Simulation summary

compound & space group & system & theory & remark & result \\
\hline
Ag2Te2O7 & Imma & V substituting for Te (site 2 of 2), 1 in 8 & r2SCAN+SOC & doubtful: it includes the strain energy of another functional's geometry & substitution energy -5.1 eV \\
Pd₅Te (010) & C2/m, #12 & slab thickness = 4.0 Å & DFT-r2SCAN & - & electron work function 4.6 eV \\